DFT results

crystal, space group, system, functional, remark, net spin on the atom (in its Voronoi cell) [electrons]
3C-silicon carbide, F-43m, "iron dopant on a silicon site, 3C polytype, charge +1, spin 1/2, about D2d symmetry, nucleus: C with 4 Si at 1.88 to 1.89 Å, 3.62 Å from the atom with the most spin, mean of 4 alike", r²SCAN on HSE06 geometries, the ground state is unsure; may be spin-contaminated, 0.003
m-hafnia, -, "defect pair of a sulfur dopant on an oxygen site and the oxygen vacancy, charge -1, spin 1/2, on the O site with 3 Hf at a mean 2.08 Å and the O site with 3 Hf at a mean 2.08 Å, about C1 symmetry, nucleus: Hf with 7 O at 2.07 to 2.26 Å, 3.09 Å from the atom with the most spin", PBEsol on HSE06 geometries, this charge is never the stable one, 0.154